Simulation summary

At the r²SCAN+D3(BJ) level, monoclinic C22H8NiO6S12 (space group P2_1/c, #14) (pressurized to 3 GPa) (remark: without LO-TO splitting) shows a highest-frequency Γ mode without LO–TO splitting of 3256 cm⁻¹.
At the PET-OMat-S (machine-learned potential) level, orthorhombic La3Cu (space group Imm2, #44) shows a lowest zone-center optical phonon frequency (negative if imaginary) of 32.38 cm⁻¹.
At the MACE-MPA-0+D3(BJ) (machine-learned potential) level, monoclinic In2Se5 (space group Cc, #9) shows a bulk modulus B_0 of 22 GPa.
At the rev-vdW-DF2 level, rhombohedral Bi2S2Se (space group R-3m, #166) shows an effective mass of electrons of 0.17 m0.